Calculated properties

We ran r2SCAN+rVV10 on substitutional Fe on the Ge site (Fe(Ge)) in GeS₂ in I-42d (1 of 16 replaced) (remark: doubtful) and found that its calculated largest energy gap near the Fermi level is 0.833 eV. Experimentally, undoped GeS2 (amorphous) has an optical gap of 3.15 eV.
We ran r2SCAN-L on Al₄Ga₄PAs₇ in R3 and found that its calculated largest energy gap near the Fermi level is 0.208 eV and its calculated highest occupied to lowest unoccupied eigenvalue gap is 0.208 eV.
We ran HSE on substitutional O on the N site (O(N)) (site 2 of 2) in Ga₃N₂P in P31m (1 of 12 replaced) and found that its calculated largest energy gap near the Fermi level is 1.074 eV and its calculated highest occupied to lowest unoccupied eigenvalue gap is 0.000 eV.
When substitutional Nb on the Si site (Nb(Si)) (site 2 of 2) in y-Y₂Si₂O₇ (1 of 8 replaced) is calculated with GGA-PBEsol, the calculated largest energy gap near the Fermi level is 3.286 eV and the calculated highest occupied to lowest unoccupied eigenvalue gap is 0.821 eV.